HSE06 predicts that a Si vacancy with added 4 H near the interface of HfO2/SiO2 on Si(001) (distance from interface 1 3.0 Å, within Si, upper (001) face adjoining SiO2) (remark: one site in one model; not checked against measurements) has a binding energy relative to 4 atomic H (positive if bound), EF = E_VBM + Eg of Si of 11.70 eV.
r2SCAN predicts that a Si vacancy containing 4 H atoms close to the interface between Si2N2O and the underlying Si(001) (3.5 Å from interface 1 on the Si side) (remark: one site in one model; a broken-symmetry spin state; not checked against measurements) has a total binding energy with respect to 4 isolated H atoms (positive = stable), with the charge state held at 0 of 12.96 eV, a dissociation energy into 4 free H atoms, Fermi level at the VBM of Si of 12.96 eV and a binding energy of 4 H atoms with respect to free atoms, positive for bound, Fermi level at the middle of the Si band gap of 12.96 eV.